Compound; Case; Functional; Remark; Result
glassy InGaZnO4; "Ga atom (neighbours O at 1.79, 1.84, 1.87 and 1.92 Å; nearest metal Ga at 3.16 Å; 2.33 Å from the defect) at interstitial H (charge +1; as a hydroxyl; nearest metals Ga at 2.3 Å, In at 2.7 Å, In at 2.8 Å, Ga at 2.8 Å and In at 3.0 Å)"; LAK ΔSCF on r2SCAN geometries; "not checked against measurements; a learned potential made the glass; without the cell's charged background, about 0.2 eV higher per unit of positive charge"; core-level Ga 2p binding-energy shift (relative to its element's mean in the defect-free film) 0.32 eV
beta-gallium sesquioxide; O-Si pair (O_i–Si_Ga), charge -1, on the Ga site with 4 O at 1.84 to 1.87 Å, atom: Ga with 5 O at 1.87 to 1.99 Å, 1.9 Å from the defect; HSE06 ΔSCF on r2SCAN geometries; such values missed their lab check, which had only other elements; "core-level Ga 2p binding-energy shift (relative to the same site in the perfect crystal) -0.71 eV; core-level Ga 2p binding-energy shift (relative to the mean over Ga's sites in the perfect crystal) -0.66 eV"